[rev-vdW-DF2//r2SCAN+rVV10] amorphous SiO2 with 4.1×10¹⁴ OH/cm², trimethylgallium adsorbed on a full inhibitor layer of (dimethylamino)trimethylsilane (bound by SiMe3(NMe2) + H* → SiC3H9* + C2H7N; 2.8 per nm²), 1.45 nm² cell (remark: not checked against measurements; one patch of a glass that a learned potential made; the slab has a lower form): E_ads of the molecule (negative = bound) = -0.40 eV
[optB88-vdW//r2SCAN+rVV10] bare TiN(100), H2 adsorbed on a full inhibitor layer of 1,2,4-triazole (bound by triazole → C2H2N3* + ½ H2; 5.6 per nm²), 1.78 nm² cell (remark: r2SCAN+rVV10 missed its lab check on layers' densities and losses): E_ads of the molecule (negative = bound) = -0.08 eV
[r2SCAN+rVV10] hydroxylated monoclinic HfO2(-111) surface with 2.3 terminal and 2.3 bridging OH groups per nm², tetrakis(dimethylamido)hafnium adsorbed on a full inhibitor layer of (dimethylamino)trimethylsilane (bound by SiMe3(NMe2) + H* → SiC3H9* + C2H7N; 3.1 per nm²), 1.31 nm² cell (remark: not checked against measurements): E_ads of the molecule (negative = bound) = -0.66 eV
[r2SCAN+rVV10] Ru (10-10), bare, bis(ethylcyclopentadienyl)ruthenium adsorbed on a full inhibitor layer of aniline (bound by aniline → C6H6N* + ½ H2; 3.3 per nm²), less one molecule per cell,, 0.92 nm² cell (remark: not checked against measurements; crowded by its periodic images; r2SCAN+rVV10's magnetism here may be an artefact): E_ads of the molecule (negative = bound) = -1.37 eV
[optB88-vdW//r2SCAN+rVV10] W (110), bare, tetrakis(dimethylamido)hafnium adsorbed on a full inhibitor layer of tris(dimethylamino)(methyl)silane (bound by SiMe(NMe2)3 → SiC5H15N2* + C2H6N*; 1.3 per nm²), less one molecule per cell,, 1.48 nm² cell (remark: not checked against measurements): E_ads of the molecule (negative = bound) = -1.70 eV